Calculated properties

HSE06@PBE gives W2S3Te (Pmc21) (-3.6% uniaxial strain along [100], other dimensions held) a theoretical energy band gap of 1.24 eV.
PBEsol predicts that Cs$_2$CdPbBr$_6$ (Fm-3m) has a m$_e$* of 0.26 mₑ.
rSCAN predicts that WC-type niobium nitride (P-6m2) (at p = 12 GPa) has a D(E) averaged from about 0.2 eV below to about 0.2 eV above E$_F$ of 0.091 states/eV per atom.
PBEsol predicts that WP (Fm-3m) has a D(E) averaged from about 0.2 eV below to about 0.2 eV above E$_F$ of 1.005 states/eV per atom, a Fermi velocity averaged over the Fermi surface of 5.664 10⁵ m/s and an energy relative to the WC-type phase of 827.8 meV atom⁻¹.
AM05 predicts that ordered HgS$_{0.25}$Se$_{0.75}$ (P3m1) has a V/N of 27.8 Å³ per atom.
SevenNet-l3i5 (machine-learned potential) gives YGaAl$_2$O$_6$ (R32) (+1% isotropic strain within the (0001) plane) a ΔE vs. the undeformed cell of 2.530 meV atom⁻¹ and a ⟨σ$_∥$⟩ (tension positive) of 3.763 GPa.
RPBE gives Mg$_2$ZrSiO$_6$ (R3) (remark: doubtful) a hole effective mass (harmonic mean over directions) of 2.607 mₑ.
PBE predicts that TiNiSi$_2$ (P4/mmm) (-0.75% isotropic strain within the (010) plane) has a D(E) averaged from about 0.2 eV below to about 0.2 eV above E$_F$ of 0.473 states/eV per atom and a Fermi velocity averaged over the Fermi surface of 4.227 10⁵ m/s.